Computed values

Task: estimate the LDA result for a bilayer of H-MoSTe (S-Mo-Te from the bottom) on H-MoSTe (Te-Mo-S from the bottom) in AbA BaB stacking (sites lettered from the bottom, anions in capitals) (remark: not checked against measurements).
Answer: interlayer spacing between the facing atomic planes 2.907 Å, interlayer shear mode of rigid layers 15.8 cm-1 and interlayer breathing mode of rigid layers 33.5 cm-1

Task: estimate the PW6B95-D3(BJ)//ωB97X-D3(BJ) result for the gas-phase oxidative addition Mo(EtCp)2 + CH4 → MoH(EtCp)2(CH3) (remark: the same calculation in ωB97M-V missed its lab check on activation energies).
Answer: activation enthalpy at 298 K (from separated reactants, singlet path) 52.1 kJ/mol

Q: What does HSE06 ΔSCF on r²SCAN geometries give for a Zn atom (neighbours O at 1.90, 1.98, 2.03 and 2.04 Å; nearest metal Zn at 2.69 Å) in a-InGaZnO (In:Ga:Zn = 1:3:6) (defect-free, quenched sample 7) (remark: not checked against measurements; a learned potential made the glass)?
A: The core-level Zn 2p binding-energy shift (relative to its element's mean in the defect-free film) is 0.45 eV.

Q: What does rev-vdW-DF2//r²SCAN+rVV10 give for the reaction Si2Cl6 → SiCl3* + SiCl3* (dissociative adsorption; SiCl3 = trichlorosilyl) on Mo(110) with an ordered (2×1) O adlayer in triply coordinated sites at θ = 1/2 (1.12 nm² cell) (remark: not checked against measurements)?
A: The adsorption energy before reaction (negative if bound) is -0.61 eV and the reaction energy (from the separated reactants to the product, at the best site found) is -1.95 eV.

Task: estimate the r²SCAN+rVV10 result for the band of the C-C stretch of CH bonded to two C and Hf (mixed with the bend of CH bonded to two C and Hf; the higher in wavenumber of 2 such; 4 modes per cell) at the reacting site before the step O-Hf(C5H5)2Cl* + H2O → O-Hf(C5H5)2(OH)* + HCl (earlier: HfCp2Cl2 binds at O-H and loses Cl as HCl) on hydroxylated (101) face of α-cristobalite SiO$_{2}$ with 4.9 OH nm⁻² present as single silanols (1.6 nm² cell) (remark: such values missed their lab check in r2SCAN+rVV10).
Answer: harmonic wavenumber (intensity-weighted mean) 1395 cm-1 and harmonic wavenumber with D in place of H 1365 cm-1

Q: What does r2SCAN give for hydrogen-doped α-Ga$_{2}$O$_{3}$, R-3c, with H substituting for 1.04% of the O atoms (6.5×10²⁰ /cm³) (periodic array of neutral dopants, at the undoped r2SCAN lattice, no spin-orbit coupling) (remark: the same calculation in HSE06 missed its lab check)?
A: The calculated change in the band gap on doping (between the host-like band edges) is 0.089 eV.

Q: What does TASK give for a P vacancy near the interface of pseudomorphic In0.5Ga0.5P on GaAs(001) (0.7 Å into the In0.5Ga0.5P from interface 1, at a site bonded to 3 Ga + 1 In) (remark: one site in one model; a metastable level in HSE06; includes a wider rearrangement of the stack; not converged with the cell's size; the same calculation in HSE06 missed its lab check)?
A: The transition level above valence band of GaAs (-2/-3) is 1.24 eV.

Q: What does binary-encounter-Bethe (BEB) theory on G0W0 levels//ωB97X-D3(BJ) give for gaseous Hf(OMe)2 (name: dimethoxohafnium) (remark: not checked against measurements)?
A: The total electron-impact ionization cross section at 8 eV is 0.784 Å², the total electron-impact ionization cross section at 10 eV is 1.78 Å², the total electron-impact ionization cross section at 12 eV is 2.84 Å², the total electron-impact ionization cross section at 15 eV is 4.60 Å², the total electron-impact ionization cross section at 20 eV is 7.72 Å² and the total electron-impact ionization cross section at 30 eV is 11.8 Å².

Q: What does optB88-vdW//rev-vdW-DF2 give for the reaction H2* + Cl* → HCl* + H* on Si-terminated tetragonal MoSi2(112) precovered with 8.1 Cl per nm² (1.24 nm² cell) (remark: the same calculation in rev-vdW-DF2 missed its lab check on clean surfaces' barriers; the layer has a lower arrangement that the search missed; the surface itself rearranges; the layer rearranges into a lower form than its reference; may include a further rebuilding of the surface)?
A: The energy of the transition state less that on the clean surface, both relative to the gas is 1.35 eV.

Task: estimate the r²SCAN+rVV10 result for Pca2₁ HfO$_{2}$:N (3.12% anion-site substitution, 1.56% of O sites vacant for charge compensation) (clamped to the polar phase's (001) plane at -2% biaxial strain, in its own lowest orientation, Hf32O61N2 cell) (remark: not checked against measurements).
Answer: calculated band gap (counting any defect levels) 3.9 eV

Q: What does HSE06 give for the Al adatom defect in free-standing monolayer GaTe (remark: the same atoms are lower as another defect; not checked against measurements)?
A: The formation energy when neutral (from fcc Al) is 2.54 eV.

Task: estimate the PBEsol ΔSCF on r²SCAN+rVV10 geometries result for an O atom (in C2H6InO; bonded to H and In, and to Zn of the surface) of the adsorbed product of the step O-InEt2* + H2O → O-InEt(OH)* + C2H6 (earlier: InEt3 binds at O-H and loses Et as C2H6) on hydroxylated (0001) surface of wurtzite ZnO with 5.6 bridging OH groups per nm² (coverage 0.92 per nm²) (remark: not checked against measurements; the slab has an unscreened polarization field; the product may have lower forms).
Answer: core-level O 1s binding-energy shift (relative to O bonded to 2 H in gaseous H2O) -5.25 eV

Task: estimate the ωB97X-D3(BJ) result for the vapor-phase oxidative addition (OA) step Ru(CH$_{2}$CHCH$_{2}$)$_{2}$ + Si$_{2}$H$_{6}$ → Ru(CH$_{2}$CHCH$_{2}$)$_{2}$(SiH$_{3}$)$_{2}$.
Answer: Hirshfeld charge on the Ru in the product 0.28 e

Task: estimate the r²SCAN+rVV10//rev-vdW-DF2 result for the decomposition of Al(CH$_{3}$)$_{2}$Cl* to Al(CH$_{3}$)Cl* + CH$_{3}$* on hfac-covered Al-terminated θ-CuAl$_{2}$(001) at 2.2 hfac/nm² (1.83 nm² cell, hfac: hexafluoroacetylacetonate) (remark: the same calculation in rev-vdW-DF2 missed its lab check on clean surfaces' barriers; the layer rearranges into a lower form than its reference; the layer has a lower arrangement that the search missed; counts from the reactant's rearranged layer; the top may be too high, as its layer is in a higher form than the reactant's; the search may have missed a lower arrangement of the layer).
Answer: activation barrier from the adsorbed reactant 0.68 eV

Q: What does r2SCAN give for an O atom (bonded to 2 In and 1 Zn; 2.69 Å from the defect) at an O vacancy holding two H (charge 0; as two H on metals; the missing O was bonded to 1 In and 2 Zn; nearest metals Zn at 2.0 Å, In at 2.1 Å, Zn at 2.3 Å, In at 3.4 Å and In at 3.4 Å) in non-crystalline In-Zn oxide of metal composition In:Zn = 2:1 (remark: such values missed their lab check; a learned potential made the glass)?
A: The quadrupole coupling C_Q of ¹⁷O is 5.26 MHz and the field-gradient asymmetry η is 0.37.

Q: What does HSE06 (partly with r²SCAN force constants) + T-matrix and Boltzmann transport give for As on Te's site in ZnTe (space group F-43m) (charge -1, no free-carrier scattering, 1e20 defects/cm³) (remark: the same calculation in r2SCAN missed its lab check on dopants that give free carriers; the defect's scattering is probably a little low)?
A: The reduction of the lattice thermal conductivity at 300 K is 10 % and the added thermal resistivity at 300 K is 6.4 m K/kW.

Task: estimate the r2SCAN result for the F_O defect in a-Ga-Zn-O (Ga/Zn = 5/1) (at an O site originally bonded to Ga at 1.85 Å, Ga at 1.85 Å, Ga at 1.89 Å) (remark: a learned potential made the glass; not checked against measurements; one site in one model; one of its charges may have a lower form; the ion has left its site, so it's more like an interstitial near a neutral vacancy; it settled at another place or with other bonds).
Answer: transition level below conduction band (+1/-1) -0.13 eV

Q: What does r2SCAN give for a (211) slab of CoAl (cobalt aluminide) (space group #221) (16.1 Å slab, with a stepped cut in a cell of 4.88 × 7.98 Å)?
A: The work function is 4.7 eV.

Task: estimate the r²SCAN ΔSCF on r²SCAN+rVV10 geometries result for a surface N atom (bonded to 3 Si; 2.0 Å below the adsorbate-free surface's top heavy atom; one of 3 alike) beside intact adsorbed EtOH on adsorbate-free β-Si$_{3}$N$_{4}$(10$\bar{1}$0) (coverage 0.76 per nm²) (remark: its lab check passed, but had no case like this; a bond of the surface opens).
Answer: core-level N 1s binding energy (from the vacuum level of the adsorbate-free surface, calibrated to one measured line) 403.23 eV, core-level N 1s binding-energy shift (relative to the substrate's own line) -0.28 eV, initial-state part of the N 1s shift (relative to the substrate's own line) -0.11 eV and final-state (screening) part of the N 1s shift (relative to the substrate's own line) -0.17 eV

Task: estimate the PBEsol result for Nb5 cluster on Ag(111) (lowest form found, unreacted with the surface) (remark: the same calculation in r2SCAN+rVV10 missed its lab check).
Answer: binding energy per atom against isolated adatoms (positive if bound) 2.63 eV, energy to detach one atom as an isolated adatom 2.87 eV, energy per atom relative to the bulk metal 1.98 eV and energy to split into adsorbed clusters of 3 and 2 atoms 2.66 eV

Q: What does r2SCAN give for an O atom (bonded to 1 In, 1 Ga and 1 Zn; to 1 In and 2 Ga without the defect; 3.28 Å from the defect) at interstitial H (charge -1; as a hydroxyl; nearest metals Ga at 2.4 Å, Ga at 2.7 Å, Ga at 2.7 Å, Zn at 2.7 Å and Zn at 2.7 Å) in a-InGaZnO (In:Ga:Zn = 1:3:2) (remark: such values missed their lab check; a learned potential made the glass; metals trap two of the electrons, and in HSE06 such forms are almost never as stable as charge +1; includes a lasting rearrangement of the glass)?
A: The quadrupole coupling C_Q of ¹⁷O is 3.95 MHz and the field-gradient asymmetry η is 0.39.

Task: estimate the HSE06 result for a Cr-on-In substitution (CrIn) in InP (indium phosphide) (in its lowest form at each charge).
Answer: transition level above the valence band top at a hydrostatic volume change of -1.5% (0/-1) 0.801 eV, transition level above the valence band top at a hydrostatic volume change of +1.5% (0/-1) 0.755 eV, transition level above the valence band top at -2% biaxial strain in the (001) plane in the most favourable orientation (0/-1) 0.774 eV, transition level above the valence band top at +2% biaxial strain in the (001) plane in the most favourable orientation (0/-1) 0.578 eV, transition level above the valence band top at -1% strain under uniaxial stress along [110] in the most favourable orientation (0/-1) 0.728 eV and transition level above the valence band top at +1% strain under uniaxial stress along [110] in the most favourable orientation (0/-1) 0.756 eV

Q: What does HSE06 give for free-standing 2H-WS$_{2}$ ML with Sn at one W site and an H atom adsorbed beside it (remark: the same atoms are lower as another defect; such sites, shapes and spins missed their lab check)?
A: The distance from the Sn atom to its nearest neighbour, S (charge -1) is 2.43 Å, the Bader charge of the Sn atom (charge -1) is 1.58 e, the distance from the H atom to its nearest neighbour, S (charge -1) is 1.35 Å, the height of the H atom above the sheet's outer atomic plane (charge -1) is 1.10 Å and the Bader charge of the H atom (charge -1) is 0.01 e.

Q: What does rev-vdW-DF2 give for subsurface interstitial O under the Si/Ti-terminated C54-TiSi$_{2}$(131) surface (axes a < b < c, the most weakly bound atom of an adsorbed layer of 9.5 O atoms/nm² (7 per cell), with the others left on the surface, most stable site up to 2.15 Å deep) (remark: this method missed its lab check on pure metals)?
A: The energy relative to O on the surface is 0.26 eV.